formula & system & functional & remark & fraction of reflected electrons with conserved in-plane wavevector & electron interband reflection coefficient \\
\hline
fcc Cu(111) surface with an added Cu layer whose lattice sites are randomly filled to a coverage of 0.25 ML & averaged over 2 configurations, surface cell area 89 Å² & r²SCAN & not checked against measurements & 0.51 & 0.00 \\
L10 TiAl(111) roughened by a half-monolayer strip of its own atoms between two straight steps & about 14.8 Å between adjacent steps, 83 Å² simulation cell area & r²SCAN & not checked against measurements; a lower electronic state was found but not used & 0.37 & 0.05 \\